Simulation summary

Task: estimate the PBE0 result for KO₆ScTi₂ in R3̄, rhombohedral.
Answer: V/N 15.3 Å^3/atom

Q: What does r²SCAN give for beta-B₂HfO₅ (temperature: 300)?
A: The lattice thermal conductivity κ_L in the c direction at 300 K from the phonon BTE with the r2SCAN functional is 13.66 W/m·K and the r2SCAN-calculated κ_ph/CLTE at T = 300 K is 3.00 MW/m.

Task: estimate the r²SCAN result for the (40-41) surface of YHf3O3N3 in R-3.
Answer: surface energy γ 1.27 J/m^2

Q: What does HSE06+D3 give for Cs3LiZnGaSb3 in P-6?
A: The E_form is -0.51 eV/atom.

Task: estimate the r²SCAN result for MnNi₈ in I4/mmm, tetragonal.
Answer: shear modulus G 103 GPa and Young's modulus (Y) 265 GPa

Q: What does r²SCAN give for BaRe₂Si₂(101) surface in Fddd, orthorhombic (remark: perhaps lowered by a distortion)?
A: The surface energy γ is 1.15 J/m^2.

Task: estimate the r2SCAN+rVV10 result for In₂S₄Te in I4/m, tetragonal.
Answer: E_form -0.50 eV/atom

Q: What does r²SCAN give for B6O in R-3m?
A: The electronic contribution to the dielectric constant from r2SCAN is 5.59.

Task: estimate the Boltzmann equation in r2SCAN+U result for Mg4NiO5 in R-3m (temperature: 300).
Answer: mean phonon Γ/ω at 300 K (r2SCAN+U BTE) 0.86 % and coherence fraction κ_C/κ_L at 300 K (r2SCAN+U, BTE) 2.52 %

Q: What does r²SCAN give for Ag₂O₄SiZn in I4̄, tetragonal?
A: The electron DOS mass is 0.33 m_e, the density of states effective mass of holes m_dh is 9.33 m_e, the minimum energy separation to the next conduction band for states near the CBM is 4.99 eV, the lightest principal electron mass is 0.33 m_e, the electron effective mass in the heaviest direction is 0.36 m_e and the abs(E_c↑ − E_c↓) is 0.00 eV.

Q: What does r2SCAN+rVV10 give for Ga₂Mg₂S₄Se in P3̄m1, trigonal?
A: The E_form is -1.16 eV/atom.

Task: estimate the r2SCAN+rVV10 result for PbBiHfO4Cl in P21/c.
Answer: crystal density 8.84 g/cm3, decomposition energy (negative if stable) 100 meV per atom and cohesive energy (E_coh) 5.41 eV/atom

Task: estimate the HSE06 result for Rb3TlO3 in C2/m.
Answer: theoretical electronic band gap 2.73 eV

Q: What does r²SCAN give for GeSi₅TaW₂ in C2, monoclinic (remark: with spin-orbit coupling)?
A: The decomposition energy (negative if stable) is 114 meV per atom.

Q: What does r²SCAN give for Gd3O3N in I4132?
A: The largest local moment is 6.84 Bohr magnetons, the magnetization is 0.00 T and the E(lowest non-FM order) − E(FM) is -5 meV per magnetic atom.

Task: estimate the r2SCAN+U+rVV10 result for MgNiO₂ in R3̄m, rhombohedral.
Answer: largest local moment 1.69 Bohr magnetons, magnetization 0.00 T and E(lowest non-FM order) − E(FM) -3 meV per magnetic atom

Task: estimate the r²SCAN result for NbV₂ in Fd3̄m, cubic (spin-orbit: if heavy).
Answer: r2SCAN logarithmically averaged phonon energy ħω_log, with the spin-orbit coupling correction if any 18.8 meV, clean-limit London penetration depth (r2SCAN, with any spin-orbit correction) 88 nm, clean-limit coherence length (r2SCAN, with any SOC correction) 6 nm, relative spread of the superconducting gap over the Fermi surface (r2SCAN, with any SOC correction) 32 %, product λ⟨ω²⟩ of EPC constant and mean square phonon frequency in r2SCAN, with any SOC correction 583 meV² and thermodynamic critical field H_c at 0 K 442 mT

Task: estimate the HSE06+D3 result for As₂Be₂Li₄S in P3̄m1, trigonal.
Answer: net spin moment 0.00 Bohr magnetons per atom

Task: estimate the HSE06 result for B₆CuSe₂ in C2/c, monoclinic.
Answer: theoretical minimum direct energy gap 1.63 eV

Task: estimate the PBEsol result for C14 Be₂Mo.
Answer: net spin moment 0.00 Bohr magnetons per atom

Task: estimate the r2SCAN+rVV10 result for BeMoN₂ in R3m, rhombohedral.
Answer: V/N 8.8 Å^3/atom

Q: What does r²SCAN give for As₃GaZn in Pnn2, orthorhombic?
A: The net spin moment is 0.00 Bohr magnetons per atom.

Task: estimate the r²SCAN result for AgCuHgGeTe4 in I-4.
Answer: theoretical electronic band gap 0.00 eV

Task: estimate the r²SCAN result for the (11-26) surface of ScMo2B4P in P-6m2.
Answer: surface energy γ 2.09 J/m^2

Task: estimate the r²SCAN result for C₂InY₃(130) surface in Cmcm, orthorhombic.
Answer: work function Φ 3.23 eV

Q: What does PBEsol give for DyRhZn₂(311) surface in Fm3̄m, cubic (another termination) (remark: perhaps lowered by a distortion)?
A: The surface energy γ is 1.19 J/m^2.

Task: estimate the r²SCAN result for AgBa₄GeHgSb in R3m, rhombohedral.
Answer: bulk elastic modulus 30 GPa

Q: What does PBEsol give for CoHoSi(101) surface in Pnma, orthorhombic (spin-unpolarized)?
A: The work function Φ is 2.96 eV.

Q: What does r²SCAN give for platinum digermanide in Pnnm, orthorhombic?
A: The majority-minus-minority spin polarisation of the current is 0.00 %, the lowest intraband plasma frequency over all polarization directions is 3.90 eV, the plasma frequency maximized over polarization directions is 5.00 eV, the ρλ is 17.1 10⁻¹⁶ Ω m², the best-axis resistivity scaling figure of merit ρ_0 × λ is 14.0 10⁻¹⁶ Ω m² and the product of bulk resistivity and mean free path along the least favourable axis is 19.9 10⁻¹⁶ Ω m².

Task: estimate the G0W0 from r2SCAN result for beta-MgPd3 in Pm-3m.
Answer: G0W0 electron lifetime at 2 eV 7.3 fs, G0W0 electron inelastic mean free path at 2 eV 5.7 nm, G0W0 electron inelastic mean free path at 5 eV 2.3 nm, G0W0 hole lifetime at 2 eV 2.4 fs and G0W0 hole inelastic mean free path at 2 eV 0.6 nm

Q: What does HSE06 give for Ba2Si3O6(TeO3)2 in P213?
A: The theoretical minimum direct energy gap is 5.27 eV and the theoretical electronic band gap E_g with SOC included is 5.06 eV.

Task: estimate the r²SCAN result for C₃TaTiV in P3m1, trigonal.
Answer: V/N 10.1 Å^3/atom